ordered Hf₀.₅Zr₀.₅O₂ [Pc, monoclinic], Y substitutional on Hf, polar orthorhombic phase, Hf and Zr in alternate (001) planes, charge 0, spin 1/2, about C1 symmetry, nucleus: Hf with 7 O at 2.09 to 2.21 Å, 2.13 Å from the atom with the most spin
functional: DD-PBE0 on HSE06 geometries
remark: a lower, rearranged state exists; the defect's images may have set the spin's place
net unpaired spin inside the atomic Voronoi polyhedron: -0.009 electrons

orthorhombic hafnium dioxide [Pca2₁, orthorhombic], F substitutional on O neighboring a Ti substitutional on Hf, charge 0, spin 1/2, on the O site with 3 Hf at a mean 2.10 Å, about C1 symmetry, nucleus: Hf with 7 O at 2.04 to 2.24 Å, 3.9 Å from the atom with the most spin
functional: DD-PBE0 on HSE06 geometries
remark: the electron may be partly the host's own
net unpaired spin inside the atomic Voronoi polyhedron: 0.002 electrons